compound & symmetry & method & result \\
\hline
Rb4ZnSb2 & R-3m & r2SCAN+rVV10 & elastic constant (C11) 22.1 GPa; elastic constant (C12) 8.5 GPa; elastic constant (C13) 6.1 GPa; elastic constant (C33) 33.4 GPa; elastic constant (C44) 2.5 GPa; elastic constant (C14) 0.8 GPa \\
C14H26CdN2O12 & P-1 & r2SCAN+rVV10 & elastic constant (C24) 0.8 GPa; elastic constant (C25) -5.0 GPa; elastic constant (C26) 5.2 GPa; elastic constant (C34) -17.5 GPa; elastic constant (C35) -12.2 GPa; elastic constant (C36) 9.0 GPa \\